Computed values

With revPBE, we obtain for B2 PdAl (at 10 gigapascals) (remark: without LO-TO splitting) a highest zone-center phonon of 255 cm⁻¹.
With AM05, we obtain for trigonal Co3Ni4Ge4 (space group P3m1) (remark: doubtful: it includes the strain energy of another functional's geometry) a formation energy of -0.3 eV per atom.
Calculations on orthorhombic CoAu2Ag (space group Pmm2) ((001) in-plane biaxial strain of +1%) with PBE yield a longest distance from Ag to its first shell of neighbours of 2.915 Å and a strain normal to the (001) plane of -1.341 %.
Calculations on Ni6BSi2 (space group P-62m) (+1.5% shear strain between [1-100] and [11-20]) with AM05 yield a density of states within about 0.2 eV of the Fermi level of 0.446 states/eV per atom.
Calculations on orthorhombic Fe2V4O13 (space group Fmmm) with PBE+U yield a largest spin moment on one atom of 4.090 μB.
With PBE, we obtain for rhombohedral HgPSe2 (space group R-3m) (at 0.5 gigapascals) a lattice constant a of 3.860 Å, a lattice constant c of 20.61 Å, a density of 7.297 g/cm³, a mean distance to the nearest neighbour of 2.737 Å, a shortest distance from P to its first shell of neighbours of 2.651 Å and a longest distance from P to its first shell of neighbours of 2.651 Å.
Calculations on willemite-II Si3N4 (space group I-43d) (+3.38% shear strain between [001] and [110]) with r²SCAN+D4 yield an energy relative to the unstrained cell of 7.952 meV/atom and a shear stress of 7.925 GPa.
With optB88-vdW, we obtain for montroydite (HgO) (space group Pnma) a calculated band gap of 1.1 eV. Experimentally, it has a band gap of 1.9 eV (montroydite).